Calculated properties

r2SCAN meta-GGA gives MgFePd2 in I4/mmm a magnetic moment per atom of 0.91 Bohr magnetons per atom. r2SCAN meta-GGA predicts that Al4CN3Ti8 in P-3m1 has a magnetic moment per atom of 0.00 Bohr magnetons per atom. r2SCAN+rVV10 gives BiSb4Sc5 in P6_3/mmc a magnetic moment per atom of 0.00 Bohr magnetons per atom. HSE06 hybrid DFT gives La5O12Y3 in I2_13 a magnetic moment per atom of 0.00 Bohr magnetons per atom.